Simulation summary

[r²SCAN+rVV10] TlGa4As2P3 (space group C2): E_f = -0.35 eV atom⁻¹
[r2SCAN] manganese rhodium iridium silicide MnRhIr2Si2 (space group Pmn2_1): E_f = -0.70 eV atom⁻¹
[PBE] scandium arsenide Sc2As (space group I4/mmm): E_f = -0.95 eV atom⁻¹
[r2SCAN] cesium mercury indium fluoride CsHgInF6 (space group Pmmm): E_f = -2.44 eV atom⁻¹
[r²SCAN+rVV10] H2Na4O4 (space group Cmce): E_f = -1.32 eV atom⁻¹
[r²SCAN+U] NiMn2O6 (space group Pnnm): E_f = -1.44 eV atom⁻¹
[r2SCAN] calcium yttrium boride CaYB8 (space group Cmmm): E_f = -0.56 eV atom⁻¹
[r2SCAN] Hf-Nb-Be compound HfNbBe4 (space group F-43m): E_f = -0.15 eV atom⁻¹
[r2SCAN] uranium boride UB (space group Amm2): E_f = -0.39 eV atom⁻¹
[r²SCAN+rVV10] Cs3As (space group P63/m): E_f = -0.44 eV atom⁻¹
[r²SCAN+rVV10] RuCl2F2 (space group P21/c): E_f = -1.36 eV atom⁻¹
[r²SCANh] lithium aluminum telluride LiAlTe2 (space group I-42d): E_f = -0.90 eV atom⁻¹
[r2SCAN] GdZr2B6 (space group P6/mmm): E_f = -0.90 eV atom⁻¹
[PBE] rubidium gallium sulfide RbGa3S5 (space group I2_12_12_1): E_f = -0.84 eV atom⁻¹
[r2SCAN] RbCr5Te2Se6 (space group C2/m): E_f = -0.86 eV atom⁻¹
[r²SCAN+U] sodium iron chloride Na6FeCl8 (space group Fm-3m): E_f = -1.91 eV atom⁻¹
[r2SCAN] potassium cobalt scandium sulfide KCo2ScS4 (space group P-3m1): E_f = -1.21 eV atom⁻¹
[PBE] barium zinc antimonide BaZn2Sb2 (space group Pnma): E_f = -0.55 eV atom⁻¹
[r2SCAN] Zr-Ti-Al compound ZrTiAl (space group P6_3/mmc): E_f = -0.36 eV atom⁻¹
[r2SCAN] beryllium gallium oxide Be2Ga2O5 (space group C2/c): E_f = -2.38 eV atom⁻¹
[PBE] Cs-Au-Hg compound Cs2Au2Hg (space group I4/mmm): E_f = -0.23 eV atom⁻¹
[r²SCAN+rVV10] lithium yttrium antimonide Li3Y3Sb4 (space group I-43d): E_f = -0.86 eV atom⁻¹
[r²SCAN+rVV10] F12MnSb2 (space group P-1): E_f = -2.60 eV atom⁻¹
[PBE] cubic Cs2F6FeNa (space group Fm-3m): E_f = -2.61 eV atom⁻¹